Calculated properties

HO–Si–NH–Si(NH)–F surface dimer under −1% strain; VASP (PBE, half hole); O 1s shift: -0.08 eV; N 1s shift: -0.62 eV; Si 2p shift of the left atom: 1.52 eV; Si 2p shift of the right atom: 1.92 eV
H–Si–(μ-O)–Si(O)–F surface dimer; VASP (PBE, half hole); O 1s shift: -0.76 eV; Si 2p shift of the right atom: 2.36 eV
HO–Si(NH)–O–Si–PH2 dimer configuration under an applied strain of +0.5%; Quantum ESPRESSO (PBE, equivalent core); O 1s shift: 0.07 eV; Si 2p shift of the right atom: 1.30 eV
H3CO–Si–O–Si(NH)–H dimers; r²SCAN ΔSCF with a full core hole; O 1s shift: 0.13 eV; Si 2p shift of the right atom: 1.41 eV